Within HSE06, a neutral Ag-on-Sr antisite in Sr2AgAuO4 (space group C2/m) (24-atom cell) (remark: doubtful) is found to have a M$_{tot}$ per cell of 1 μ_B.

Within r²SCAN+D3(BJ), a neutral Cd vacancy (site 3 of 3) in Cd5S3Se2 (space group C2) (30-atom cell) (remark: doubtful: the moment doesn't fit the electron count, so bands are partly filled on this k-mesh) is found to have a M$_{tot}$ per cell of 1.778 μ_B and a maximum spin magnetic moment on a single atom of 0.336 μ_B.

Ru on the Zn site in chalcopyrite zinc silicon diphosphide (6.25% Ru) was studied in r²SCAN+rVV10, where its M$_{tot}$ per cell equals 2 μ_B and its maximum spin magnetic moment on a single atom equals 0.791 μ_B.

Sc substituting for Ti in TiMnPtAl (space group F-43m) (1 in 8) was studied in r²SCAN (remark: doubtful: the moment doesn't fit the electron count, so bands are partly filled on this k-mesh), where its M$_{tot}$ per cell equals 0.778 μ_B and its maximum spin magnetic moment on a single atom equals 0.153 μ_B.

Within GGA-PBEsol, the neutral Ti vacancy in Cr$_2$TiHf$_2$N$_5$ (space group R-3m) (40-atom cell) (remark: doubtful) is found to have a M$_{tot}$ per cell of 19.78 μ_B.

Within TASK, the neutral Mg vacancy (site 1 of 3) in Mg$_5$Ni$_3$O$_8$ (space group R-3m) (32-atom cell) is found to have a M$_{tot}$ per cell of 12 μ_B and a maximum spin magnetic moment on a single atom of 1.804 μ_B.

Bi on the Sn site in RbCrSnSe$_4$ (space group Pm) (1 in 4) was studied in r²SCAN+rVV10, where its M$_{tot}$ per cell equals 11 μ_B and its maximum spin magnetic moment on a single atom equals 2.991 μ_B.

W on the Nb site in Rb$_2$NbSeCl$_5$ (space group I4mm) (1 in 4) was studied in r²SCAN, where its M$_{tot}$ per cell equals 0.999 μ_B and its maximum spin magnetic moment on a single atom equals 0.870 μ_B.